BF3/β-Si3N4(0001) adsorption system with site densities of 6.0 per nm² for NH2 and 6.0 per nm² for NH, undissociated, 0.67 molecules/nm²
functional: r²SCAN+rVV10
shortest B-N bond length between adsorbate and surface: 1.62 angstrom
shortest N-H···F hydrogen bond length, from surface H to acceptor F: 2.11 angstrom
largest B-F bond length change, adsorbed minus free molecule: 0.080 angstrom